r2SCAN run on Σ37 (610)[001] symmetric tilt grain boundary in fcc Ag finished: shortest Ag-Ag contact = 2.68 Å